Simulation summary

Sr₂NaTeO₆ [P2₁/c, monoclinic] was studied in r2SCAN, where its calculated band gap including spin-orbit coupling equals 0.00 eV.

SnCu₂TlCl₈ [P-1, triclinic] was studied in r2SCAN+rVV10, where its energy above hull (E_hull) equals 35 meV/atom, its cohesive energy E_c equals 3.06 eV/atom, its volumetric mass density equals 3.98 g/cc and its E_form (SOC) equals -0.999 eV/atom.

PbAcAgS3 [P21/m] was studied in r2SCAN+rVV10, where its Bader volume averaged over Ag sites equals 18.9 Å3, its Bader volume averaged over Pb sites equals 23.9 Å3, its Bader volume averaged over Ac sites equals 24.5 Å3 and its Bader volume averaged over S sites equals 29.2 Å3.

PbNiY [Pnma, orthorhombic] was studied in r2SCAN, where its real part of the dielectric constant at a wavelength of 633 nm equals 3.1 and its absorptive part ε_2 of the complex permittivity for 633 nm light equals 15.